Computed values

orthorhombic CoVO₄ (Cmcm, orthorhombic)
functional: HSE06 hybrid DFT
theoretical least direct gap: 3.27 eV
theoretical band gap with spin-orbit coupling: 3.11 eV

Ba2AlTaO6 (Fm-3m)
functional: HSE06 hybrid DFT
theoretical least direct gap: 5.18 eV
theoretical band gap with spin-orbit coupling: 5.08 eV
theoretical least direct gap with spin-orbit coupling: 5.08 eV

Tl3MoCl7 (Cm)
functional: r2SCAN+U+rVV10
theoretical least direct gap: 0.81 eV
theoretical band gap with spin-orbit coupling: 0.66 eV

KBeH3 (P21/c)
functional: r2SCAN meta-GGA
theoretical least direct gap: 4.79 eV

tetragonal Ac₃Cu₂CmO₈ (P4mm, tetragonal)
functional: HSE06 hybrid DFT
theoretical least direct gap: 1.21 eV

monoclinic Co(SO₄)₂ (C2/m, monoclinic)
functional: HSE06 hybrid DFT
theoretical least direct gap: 2.44 eV

orthorhombic KAuUTe₃ (Cmcm, orthorhombic)
functional: HSE06 hybrid DFT
theoretical least direct gap: 1.46 eV

Na6P4O10·4H2O (P-1)
functional: HSE06 hybrid DFT
theoretical least direct gap: 4.96 eV
theoretical band gap with spin-orbit coupling: 4.96 eV

monoclinic Ag₂Ni₂RhO₆ (C2/m, monoclinic)
functional: HSE06 hybrid DFT
theoretical least direct gap: 0.64 eV

Li4Ra3P4 (Immm)
functional: HSE06 hybrid DFT
theoretical least direct gap: 1.05 eV
theoretical band gap with spin-orbit coupling: 1.04 eV
theoretical least direct gap with spin-orbit coupling: 1.04 eV

trigonal Mg₂Ga₂SeS₄ (P3̄m1, trigonal)
functional: HSE06 hybrid DFT
theoretical least direct gap: 1.34 eV
theoretical band gap with spin-orbit coupling: 1.20 eV
theoretical least direct gap with spin-orbit coupling: 1.20 eV

tetragonal SrAg₂Se₂ (I4/mmm, tetragonal)
functional: HSE06 hybrid DFT
theoretical least direct gap: 1.46 eV
theoretical band gap with spin-orbit coupling: 1.25 eV

monoclinic Ca₂ZnBi₂ (P2₁/c, monoclinic)
functional: HSE06 hybrid DFT
theoretical least direct gap: 0.62 eV
theoretical band gap with spin-orbit coupling: 0.00 eV

triclinic TaTeO₅ (P1, triclinic)
functional: HSE06 hybrid DFT
theoretical least direct gap: 3.47 eV
theoretical band gap with spin-orbit coupling: 3.38 eV
theoretical least direct gap with spin-orbit coupling: 3.38 eV

orthorhombic MgNiSiO₄ (Pnma, orthorhombic)
functional: HSE06 hybrid DFT
theoretical least direct gap: 5.34 eV

KUVO6 (P21/c)
functional: HSE06 hybrid DFT
theoretical least direct gap: 3.88 eV
theoretical band gap with spin-orbit coupling: 3.61 eV
theoretical least direct gap with spin-orbit coupling: 3.61 eV

rhombohedral Pm₆TeO₁₂ (R3̄, rhombohedral)
functional: HSE06 hybrid DFT
remark: 4f levels left out
theoretical least direct gap: 4.56 eV
theoretical band gap with spin-orbit coupling: 4.37 eV
theoretical least direct gap with spin-orbit coupling: 4.55 eV

tetragonal K₅CuTeS₂ (P4/mmm, tetragonal)
functional: HSE06 hybrid DFT
theoretical least direct gap: 2.73 eV
theoretical band gap with spin-orbit coupling: 2.50 eV
theoretical least direct gap with spin-orbit coupling: 2.66 eV

C5H12Cl2N4OZn (P-1)
functional: HSE06 hybrid DFT
theoretical least direct gap: 5.86 eV
theoretical band gap with spin-orbit coupling: 5.77 eV

SrEuH2I2 (P4mm)
functional: HSE06 hybrid DFT
theoretical least direct gap: 2.87 eV
theoretical band gap with spin-orbit coupling: 2.48 eV

monoclinic CsRbVS₃ (C2/m, monoclinic)
functional: HSE06 hybrid DFT
theoretical least direct gap: 2.15 eV
theoretical band gap with spin-orbit coupling: 2.02 eV

trigonal RbCuPtCl₆ (P312, trigonal)
functional: HSE06 hybrid DFT
theoretical least direct gap: 1.48 eV
theoretical band gap with spin-orbit coupling: 1.44 eV
theoretical least direct gap with spin-orbit coupling: 1.49 eV

monoclinic CrTiVS₄ (Cm, monoclinic)
functional: HSE06 hybrid DFT
theoretical least direct gap: 1.55 eV

monoclinic Na₂Cd₂Se₂S (C2/m, monoclinic)
functional: r2SCAN+rVV10
theoretical least direct gap: 1.69 eV

tetragonal Tl₂TcBr₅Cl (I4mm, tetragonal)
functional: r2SCAN+rVV10
theoretical least direct gap: 1.69 eV
theoretical band gap with spin-orbit coupling: 1.56 eV

triclinic C₄₀H₂₄CuN₆O₆ (P1̄, triclinic)
functional: HSE06 hybrid DFT
theoretical least direct gap: 3.05 eV

tetragonal AcFeTh₂N₅ (I4/mcm, tetragonal)
functional: HSE06 hybrid DFT
theoretical least direct gap: 0.89 eV

tetragonal Fr₃Na₂F₅ (I4/mmm, tetragonal)
functional: HSE06 hybrid DFT
theoretical least direct gap: 6.80 eV
theoretical band gap with spin-orbit coupling: 6.26 eV
theoretical least direct gap with spin-orbit coupling: 6.47 eV

Cu2MgSnSe4 (P-42m)
functional: HSE06 hybrid DFT
theoretical least direct gap: 0.64 eV
theoretical band gap with spin-orbit coupling: 0.40 eV
theoretical least direct gap with spin-orbit coupling: 0.56 eV

MgHg2Te3 (Cc)
functional: HSE06 hybrid DFT
theoretical least direct gap: 1.05 eV
theoretical band gap with spin-orbit coupling: 0.76 eV
theoretical least direct gap with spin-orbit coupling: 0.76 eV

triclinic C₇H₁₂N₁₂O₄S (P1̄, triclinic)
functional: HSE06 hybrid DFT
theoretical least direct gap: 3.62 eV
theoretical band gap with spin-orbit coupling: 3.55 eV

triclinic Mg₇(HAsO₄)₄(AsO₄)₂ (P1̄, triclinic)
functional: r2SCAN meta-GGA
theoretical least direct gap: 4.55 eV